DFT results

1. Ni2Cu2AlIn3 (space group I4mm): GGA-PBE heat of formation -0.07 eV/atom
2. tetragonal Ba2HfZrO6 (space group P4/mmm): r2SCAN+rVV10 (remark: doubtful: it includes the strain energy of another functional's geometry) heat of formation -3.74 eV/atom
3. InGaBAs3 (space group P3m1): GGA-PBE heat of formation 0.07 eV/atom
4. monoclinic K2NaTaNb2O9 (space group Pm): revTPSS (remark: doubtful: it includes the strain energy of another functional's geometry) heat of formation -2.44 eV/atom
5. In5P3Sb2 (space group Cm): MS2 (remark: doubtful: it includes the strain energy of another functional's geometry) heat of formation -0.15 eV/atom
6. monoclinic MoReS2Te2 (space group Cm), atomically thin sheet, 1-layer-thick film: PBE+D3(BJ) heat of formation -0.28 eV/atom
7. AlCu (space group P4/mmm): GGA-PBEsol heat of formation -0.17 eV/atom; vs experimental value: AlCu (η2, C2/m): formation enthalpy = -39.9 kJ/mol, or -0.207 eV/atom
8. monoclinic ScGaO3 (space group Cm): GGA-PBE (remark: doubtful: it includes the strain energy of another functional's geometry) heat of formation -2.65 eV/atom
9. SnBiSbTe4 (space group R3m): LDA heat of formation -0.18 eV/atom
10. rhombohedral InAlO3 (space group R3c): PBE+D3 (remark: doubtful: it includes the strain energy of another functional's geometry) heat of formation -2.32 eV/atom
11. orthorhombic W3MoSi8 (space group Cmmm): GGA-PBE heat of formation -0.37 eV/atom
12. orthorhombic Ge2ZrTiO8 (space group C222): SevenNet-l3i5 (machine-learned potential) heat of formation -2.30 eV/atom